CuPt-ordered InGaSb2 in R3m, (11-20) surface, 4.5 Å film by PBEsol -> IP 4.85 eV
chalcopyrite GaAlAs2 in I-42d, (110) surface, 10.0 Å film by HSE06 -> IP 5.59 eV
(100) K2LiScCl6 surface in #87, 10.3 Å film by HSE06 -> IP 7.87 eV
(001) AlSiP3 surface in #62, 9.1 Å film by PBEsol -> IP 5.15 eV
AlOCl in #29, two-dimensional crystal, 2 layers by rMS-RPBEl -> IP 8.16 eV
FrZnBi, (11-20) film, about 9 Å thick, with As for the outermost Bi by PBEsol -> IP 3.30 eV
KZnP, (11-20) film, about 10 Å thick (on the ordered crystal's own axes), with Cs for the outermost K by PBEsol -> IP 3.17 eV
(11-20) delafossite ScAgO2 surface in #166, 9.6 Å film by LDA -> IP 5.30 eV
(100) CrBO4 surface in #82, 4.6 Å film by PBEsol+U -> IP 7.56 eV
(001) Sr2Pb surface in #62, 10.1 Å film by r2SCAN+SOC -> IP 2.58 eV
USb2O6 in #12, two-dimensional crystal, 1 layer by r2SCAN+rVV10+SOC -> IP 6.64 eV
In8TeS2Se5 in #6, two-dimensional crystal, 1 layer by BEEF-vdW (remark: doubtful) -> IP 6.05 eV